{"formula": "film of Ga (010) on 4H-structured SiC (11−20)", "xc": "r²SCAN+rVV10 with HSE06 band edges", "n-type SBH [eV]": 1.67}
{"formula": "Pt₂Si (101) (I4/mmm)/Ta₃N₅ (023) (Cmcm)", "xc": "r²SCAN+rVV10 with HSE06 band edges", "remark": "this method failed a lab check: a barrier's change between two metals on one substrate", "n-type SBH [eV]": 0.21, "p-type SBH [eV]": 2.02}
{"formula": "PdSn on Si(111)", "xc": "r²SCAN with HSE06 band edges", "remark": "this method failed its lab check", "n-type SBH [eV]": 0.66, "p-type SBH [eV]": 0.46}
{"formula": "PtSn₂/AlP (110) Schottky junction", "xc": "r²SCAN with HSE06 band edges", "remark": "this method failed its lab check", "n-type SBH [eV]": 0.89, "p-type SBH [eV]": 1.37}
{"formula": "YPt₃/3C-SiC (100) Schottky junction", "xc": "r²SCAN with HSE06 band edges", "remark": "this method failed its lab check", "n-type SBH [eV]": 0.64, "p-type SBH [eV]": 1.59}
{"formula": "Fd-3m LaPt2(111) on R-3m KLaTe2(0001)", "xc": "r²SCAN+rVV10 with HSE06 band edges", "remark": "this method failed a lab check: a barrier's change between two metals on one substrate", "n-type SBH [eV]": 0.15, "p-type SBH [eV]": 1.81}
{"formula": "Pt₂Te₃ (0001) (R-3m)/K₂Pt (111) (Fm-3m)", "xc": "r²SCAN+rVV10 with HSE06 band edges", "remark": "this method failed a lab check: a barrier's change between two metals on one substrate", "n-type SBH [eV]": 1.60, "p-type SBH [eV]": 0.23}
{"formula": "LaSi₂/Ge (110) Schottky junction", "xc": "r²SCAN with HSE06 band edges", "n-type SBH [eV]": 0.66, "p-type SBH [eV]": 0.00}
{"formula": "1L α-In₂Se₃ (tetrahedral In down)/NiTe₂ interface", "xc": "r²SCAN+rVV10 with HSE06 band edges", "remark": "this method failed a lab check: a barrier's change between two contacts, against spectra", "n-type SBH [eV]": 0.596, "p-type SBH [eV]": 0.942}
{"formula": "HfGe₂/Ga₂AsP (001) Schottky junction", "xc": "r²SCAN with HSE06 band edges", "remark": "this method failed a lab check: a barrier's change between two contacts on one III–V crystal; this method failed a lab check: a barrier's change between two nitrides or other such compounds on Si or Ge", "n-type SBH [eV]": 1.15, "p-type SBH [eV]": 0.65}
{"formula": "Sb(0001) on ZrO2(110) (polar orthorhombic hafnia structure)", "xc": "r²SCAN+rVV10 with HSE06 band edges", "n-type SBH [eV]": 2.87}
{"formula": "Y₃Si₅/Si (110) Schottky junction, with segregated Ti", "xc": "r²SCAN with HSE06 band edges", "remark": "this method failed its lab check", "n-type SBH [eV]": 0.48, "p-type SBH [eV]": 0.64}
{"formula": "YPd3 on O-terminated diamond(001)", "xc": "r²SCAN with HSE06 band edges", "remark": "this method failed its lab check", "n-type SBH [eV]": 4.14, "p-type SBH [eV]": 1.15}
{"formula": "NiGe (001) (Pnma)/MoSe₂ (0001) (P6₃/mmc)", "xc": "r²SCAN+rVV10 with HSE06 band edges", "remark": "this method failed a lab check: a barrier's change between two metals on one substrate", "n-type SBH [eV]": 0.43, "p-type SBH [eV]": 0.98}
{"formula": "Mg (10-10) (P6₃/mmc)/CuBS₂ (101) (I-42d)", "xc": "r²SCAN+rVV10 with HSE06 band edges", "remark": "this method failed a lab check: a barrier's change between two metals on one substrate", "n-type SBH [eV]": 1.38, "p-type SBH [eV]": 1.35}
{"formula": "Pmmn Cu3Al(100) on Pnma MgB4(100)", "xc": "r²SCAN+rVV10 with HSE06 band edges", "remark": "this method failed a lab check: a barrier's change between two metals on one substrate", "n-type SBH [eV]": 1.06, "p-type SBH [eV]": -0.39}